Formula	Symmetry	Case	Theory	Remark	Result
SrGeO₃ (strontium germanate)	R32, no. 155	at 15 GPa	LDA	-	hole effective mass (harmonic mean over directions) 2.027 m0
C₃Si₂Sn	I4̄m2, no. 119	-	LDA	-	hole effective mass (harmonic mean over directions) 0.471 m0; Hill shear modulus 155.6 GPa; Young's modulus (Voigt–Reuss–Hill average) 369.8 GPa; C11 442.8 GPa; C12 28.49 GPa
BiBr₂CuI₂	P2/m, no. 10	at 1.5 GPa	LDA	doubtful: the gap is so narrow that the bands may be inverted	hole effective mass (harmonic mean over directions) 0.678 m0
SrGa2TiO6	P4/mmm	-	PBEsol	-	hole effective mass (harmonic mean over directions) 0.917 m0
Pb₂SSe	P3m1, no. 156	-	LDA	-	hole effective mass (harmonic mean over directions) 0.197 m0; C11 58.22 GPa; C12 62.99 GPa; C13 3.70 GPa; C33 22.02 GPa
Al₃As₂Sb	Cm, no. 8	(001)-plane biaxial strain: +3%, cell clamped out of plane	PBEsol	doubtful	hole effective mass (harmonic mean over directions) 0.197 m0
Mg₅O₆Zn	P31m, no. 157	(101̄0)-plane biaxial strain: +3%, cell clamped out of plane	PBEsol	doubtful	hole effective mass (harmonic mean over directions) 1.160 m0
Ca₂MgO₆Zn₃	R3, no. 146	-	PBEsol	doubtful	hole effective mass (harmonic mean over directions) 0.869 m0
BiLiO₆Zr₂	P4/mmm, no. 123	-	mBJ	doubtful	hole effective mass (harmonic mean over directions) 1.944 m0
WMo3Se8	P-6m2	-	PBE	-	hole effective mass (harmonic mean over directions) 0.997 m0
HfZrO₄ (HZO)	P4̄m2, no. 115	+3% [110] uniaxial strain	PBE	doubtful	hole effective mass (harmonic mean over directions) 1.465 m0
Hg₃PbS₆Zn₂	P3m1, no. 156	-	PBE	doubtful: the gap is so narrow that the bands may be inverted	hole effective mass (harmonic mean over directions) 0.277 m0